Calculated properties

With r2SCAN, we obtain for P diffusing interstitially in Pd (palladium) (Fm3̄m) (remark: not checked against measurements; run without spin, though r2SCAN would give the crystal moments) an activation barrier for 3D migration neglecting zero-point vibrational energy of 1.38 eV and an Em (3D diffusion, with ZPE) of 1.35 eV.
With rev-vdW-DF2, we obtain for the band of the Ge-B stretch of BH2 bonded to two Ge (the higher in wavenumber of 2 such; one mode per cell) at the reacting site after the step BH3(g) → BH2* + H* (at the two atoms of one dimer (bare Ge and bare Ge)) on clean Si(001)-2×1 (2.4 nm² cell) (remark: not checked against measurements; the product may have lower forms) a surface-normal component of the infrared intensity per cell of 0.1 km/mol.